Computed values

compound; case; method; remark; result
subsurface interstitial S under the stepped Mo(321) surface; 1.8 S atoms/nm², most stable site 2.15 to 4.3 Å deep; rev-vdW-DF2; metastable, as a structure with a displaced host atom lies over 1 eV lower; "max. host atom displacement 0.87 Å; host deformation energy 3.72 eV"
transition state for O diffusion into Al/Rh-terminated RhAl(110); 1.3 O/nm², most stable surface site ↔ most stable subsurface site within the top 2.15 Å; rev-vdW-DF2; -; "max. host atom displacement 0.80 Å; host deformation energy 1.93 eV"
transition state for Cl diffusion into Si/Ti-terminated Ti5Si3(0001); chlorine coverage 2.1 nm⁻², connecting the most favorable sites at most 2.15 Å and 2.15–4.3 Å beneath the surface; rev-vdW-DF2; -; "max. host atom displacement 0.38 Å; host deformation energy 1.36 eV"
atomic oxygen adsorbed on the Ni–Si-terminated (010) surface of NiSi; axes b < a < c, the most weakly bound atom of an adsorbed layer of 5.2 O atoms/nm² (3 per cell), with the others left on the surface, most stable site; rev-vdW-DF2; -; "largest atomic displacement in the host lattice caused by all the cell's oxygen atoms together 0.40 Å; host-lattice strain energy per cell due to all O atoms 0.87 eV"